alpha-Al2O3 [R-3c], Pt on Al's site, net spin 1 μB at charge 0 and 2 μB at charge -1 | HISS + one-dimensional multiphonon theory with HSE06 coupling (remark: other routes probably dominate; depends on where the coupling is taken; such values missed their lab check badly, and real capture can be far faster) | electron-capture cross section of the 0 charge state at 300 K, direct multiphonon process 9e-23 cm²
4H-CSi, complex formed by a P substitutional on Si and a P substitutional on C, hk pair with h on the C sublattice and k on the Si sublattice, net magnetic moment 1 μB when the charge is +1 and 0 μB when it is 0 | DD-r2SCAN + one-dimensional multiphonon theory with HSE06 coupling (remark: one charge is never the lowest (negative U); from an extrapolated curve; near or past the s-wave limit, so it only shows fast capture; such values missed their lab check badly, and real capture can be far faster) | electron-capture cross section of the +1 charge state at 300 K, direct multiphonon process 1e-13 cm²
2H-AlN, Cl substitutional on N, total magnetization (μB): 0 for q = +2, 1 for q = +1 | HISS + one-dimensional multiphonon theory with HSE06 coupling (remark: from an extrapolated curve; near or past the s-wave limit, so it only shows fast capture; such values missed their lab check badly, and real capture can be far faster) | electron-capture cross section of the +2 charge state at 300 K, direct multiphonon process 3.7e-12 cm²
monoclinic HfO₂, complex formed by a Ti substitutional on Hf and a Mg substitutional on Hf, total magnetization (μB): 1 for q = -1, 0 for q = -2 | r2SCAN + one-dimensional multiphonon theory with HSE06 coupling (remark: one charge is never the lowest (negative U); the host also self-traps holes; from an extrapolated curve; near or past the s-wave limit, so it only shows fast capture; such values missed their lab check badly, and real capture can be far faster) | hole capture cross section by direct multiphonon emission at 300 K for the defect in charge state -2 1.8e-13 cm²
wurtzite GaN [No. 186], complex formed by a Ca substitutional on Ga and a Be substitutional on Ga, total magnetization (μB): 1 for q = +1, 0 for q = 0 | DD-r2SCAN + one-dimensional multiphonon theory with HSE06 coupling (remark: from an extrapolated curve; such values missed their lab check badly, and real capture can be far faster) | hole capture cross section by direct multiphonon emission at 300 K for the defect in charge state 0 2.7e-15 cm²